Calculated properties

A defect pair of a P substitutional on Si and interstitial H in 3C-SiC (3C polytype, charge +1, spin 1/2, about C3v symmetry, nucleus: H with 1 C at 1.09 Å and 1 P at 1.72 Å, part of the defect, 1.72 Å from the atom with the most spin) was studied in HSE (remark: this charge is never the stable one), where its smallest-magnitude principal value of the ¹H hyperfine tensor equals 12.4 MHz, its median-magnitude eigenvalue of A(¹H) equals -31.0 MHz and its strongest principal component of the ¹H hyperfine interaction equals -31.0 MHz.
A defect pair of a C substitutional on B and interstitial H in cubic BN (charge +1, spin 1/2, about C3v symmetry, nucleus: H with 1 N at 1.04 Å and 1 C at 1.27 Å, part of the defect, 1.27 Å from the atom with the most spin) was studied in HSE, where its smallest-magnitude principal value of the ¹H hyperfine tensor equals 64.2 MHz, its median-magnitude eigenvalue of A(¹H) equals -157 MHz and its strongest principal component of the ¹H hyperfine interaction equals -157 MHz.